Simulation summary

When Ge1 In2 S1 Te2 (I4mm, #107) is calculated with rMS-RPBEl, the density of states within about 0.4 eV of the Fermi level is 0.392 states/eV per atom.

When Fe incorporated on the vanadium sublattice (Fe(V)) in N3 Ti5 V1 (Cmmm, #65) (1 in 4) is calculated with HSE06 (remark: doubtful: the cells may be in different spin or electronic states, so their differences needn't come from the stated change), the density of states within about 0.4 eV of the Fermi level is 0.322 states/eV per atom and the net spin moment of the cell is 5.776 μB.

When Br incorporated on the S sublattice (Br(S)) (4-fold site) in S4 V3 (P63/m, #176) (12.5% Br) is calculated with AM05, the density of states within about 0.4 eV of the Fermi level is 0.524 states/eV per atom.

When Ga incorporated on the Sn sublattice (Ga(Sn)) (next to 4 Hf, 4 Nb and 1 Zr) in Hf1 Nb2 Sn2 Zr1 (I4mm, #107) (1 in 10) is calculated with r²SCAN+rVV10+SOC, the density of states within about 0.4 eV of the Fermi level is 0.592 states/eV per atom.

We ran SCAN on Pb substituting for Si (next to 4 Hf and 4 Si) in C49 HfSi2 (Cmcm) (25% Pb) and found that its density of states within about 0.4 eV of the Fermi level is 0.280 states/eV per atom.

When a neutral Cu-on-La antisite (Cu(La)) in Ca2 Cu1 La1 (P4mm, #99) (32-atom cell) is calculated with r2SCAN, the density of states within about 0.4 eV of the Fermi level is 0.978 states/eV per atom.

When Br5 Cl1 Cs2 Ir1 (I4mm, #107) is calculated with HSE06, the density of states within about 0.4 eV of the Fermi level is 0.045 states/eV per atom, the spin polarisation near the Fermi level is -67.82 % and the largest spin moment on one atom is 0.673 μB.

When Al2 Nb1 Ni8 Ta1 (P-4m2, #115) is calculated with LDA, the density of states within about 0.4 eV of the Fermi level is 0.869 states/eV per atom.

When InAl5N5As (P3m1) is calculated with MS-B86bl (remark: doubtful: the cell isn't fully relaxed), the density of states within about 0.4 eV of the Fermi level is 0.108 states/eV per atom.

We ran PBEsol on Mo incorporated on the Pd sublattice (Mo(Pd)) in pyrite-type PdSe2 (1 in 8) and found that its density of states within about 0.4 eV of the Fermi level is 0.573 states/eV per atom.

We ran GAM on As incorporated on the Ge sublattice (As(Ge)) (6-fold site) in Ge2 Hf1 (C2/c, #15) (1 in 20) and found that its density of states within about 0.4 eV of the Fermi level is 0.350 states/eV per atom.

We ran r²SCAN+SOC on Re incorporated on the Pt sublattice (Re(Pt)) in A15 Cr3Pt (Pm-3n, #223) (25% Re) and found that its density of states within about 0.4 eV of the Fermi level is 1.197 states/eV per atom.

We ran LDA on a neutral Al-on-Sc antisite (Al(Sc)) in Al5 Co1 Sc1 (P4/mmm, #123) (28-atom cell) and found that its density of states within about 0.4 eV of the Fermi level is 0.396 states/eV per atom.

When Cr6 Ga1 Ge1 (Pm-3, #200) is calculated with WC, the density of states within about 0.4 eV of the Fermi level is 0.717 states/eV per atom.

When Sc3C2Sb (P63/mmc) is calculated with r²SCAN+D3(BJ)-ATM, the density of states within about 0.4 eV of the Fermi level is 0.529 states/eV per atom.

When Pt incorporated on the Cu sublattice (Pt(Cu)) in Cu1 Ni1 Sc1 (I4mm, #107) (1 in 9) is calculated with r2SCAN, the density of states within about 0.4 eV of the Fermi level is 0.685 states/eV per atom.